Simulation summary

r2SCAN+U+rVV10 predicts that BaFe2O3(OH)2·7H2O (space group P-1) has a density of 2.63 g/cm³ and an energy above competing phases of 53 meV/atom.
r²SCAN predicts that ThN (space group P-6m2) has a density of 11.77 g/cm³, an energy above competing phases of 426 meV/atom, a cohesive energy of 6.67 eV/atom and a states at Fermi level of 0.38 per eV per atom. Measurements on ThN (Fm-3m) find a density of 11.9 g/cm³ and a cohesive energy of 1426 kJ/mol (heats of formation).
r²SCAN gives InMoO3 (space group P2_1/m) a density of 5.38 g/cm³, an energy above competing phases of 76 meV/atom and a cohesive energy of 5.12 eV/atom.
r²SCAN gives CsS (space group Cm) a density of 3.05 g/cm³ and a cohesive energy of 2.88 eV/atom. Measurements on CsS (Immm) find a density of 3.83 g/cm³.
r²SCAN predicts that Sc3RhB2 (space group Pmmm) has a density of 4.90 g/cm³, an energy above competing phases of 59 meV/atom, a cohesive energy of 5.75 eV/atom and a states at Fermi level of 0.38 per eV per atom.
r2SCAN+rVV10 gives MgSi2Se5 (space group C2/m) a density of 3.82 g/cm³, an energy above competing phases of 43 meV/atom and a cohesive energy of 3.83 eV/atom.
r²SCAN predicts that Co3O2F4 (space group P4_2/mnm) has a density of 4.97 g/cm³ and a cohesive energy of 4.44 eV/atom.
r²SCAN predicts that Sr2YF7 (space group P21/c) has a density of 4.59 g/cm³, an energy above competing phases of 30 meV/atom and a cohesive energy of 5.71 eV/atom.
r²SCAN predicts that Ag2GaO(BO3) (space group P-3) has a density of 6.36 g/cm³, an energy above competing phases of 81 meV/atom and a cohesive energy of 4.74 eV/atom.
r²SCAN predicts that Al6Ge (space group Fm-3m) has a density of 3.08 g/cm³, an energy above competing phases of 206 meV/atom, a cohesive energy of 3.43 eV/atom and a states at Fermi level of 0.31 per eV per atom.
r2SCAN+rVV10 predicts that zincblende indium nitride has a density of 6.91 g/cm³, a cohesive energy of 3.86 eV/atom and a states at Fermi level of 0.002 per eV per atom. In experiments on it, the density is 6.97 g/cm³ (cubic, X-ray). In experiments on InN (P63mc), the cohesive energy is 175.2 kcal/mol.
r2SCAN+U gives SrFe8In4V2O24 (space group P-3m1) a density of 5.14 g/cm³ and an energy above competing phases of 37 meV/atom.
r²SCAN predicts that Ce2Co3Al (space group R-3m) has a density of 8.53 g/cm³, an energy above competing phases of 134 meV/atom, a cohesive energy of 4.46 eV/atom and a states at Fermi level of 1.21 per eV per atom.
r²SCAN gives InGe14As (space group F-43m) a density of 5.25 g/cm³, an energy above competing phases of 103 meV/atom, a cohesive energy of 3.67 eV/atom and a states at Fermi level of 0.11 per eV per atom.
r2SCAN+rVV10 gives Sn2O4Se (space group P2/m) a density of 6.33 g/cm³, an energy above competing phases of 59 meV/atom, a cohesive energy of 4.62 eV/atom and a states at Fermi level of 0.05 per eV per atom.
r²SCAN predicts that Nb2Fe (space group Cmmm) has a density of 8.45 g/cm³, an energy above competing phases of 100 meV/atom, a cohesive energy of 5.76 eV/atom and a states at Fermi level of 0.80 per eV per atom.